## Mo₂NiPd₆ (space group No. 69)
DFT (r2SCAN) results
Mo 4d PDOS at EF (states/eV/Mo atom): 1.33
Ni 3d PDOS at EF (states/eV/Ni atom): 1.19
Pd 4d PDOS at EF (states/eV/Pd atom): 0.47

## Na3Cr(PO4)2 (space group C2/m)
r2SCAN+U shifted to the HSE06 gap results
threshold energy for direct absorption of 1 per micrometer: 5.23 eV
computed absorption onset relative to the band gap: 0.26 eV
threshold energy for direct absorption of 10 per micrometer: 5.78 eV
linear absorption coefficient (direct transitions, 589 nm): 0.00 per μm
maximum theoretical PV efficiency for a 0.5-micrometer-thick absorber (direct absorption only): 0.0 %